cubic Al (Fm-3m), F_Al–F_Al pair (both F atoms off-center), 108-site supercell, 2.56 Å apart, on lattice sites 2.82 Å apart, sharing no host neighbours, one F beside 2 Al, one F beside 3 Al | r²SCAN | displacement of F off the lattice site (the lower of its 2 distinct values): 1.54 Å | displacement of F off the lattice site (the higher of its 2 distinct values): 1.64 Å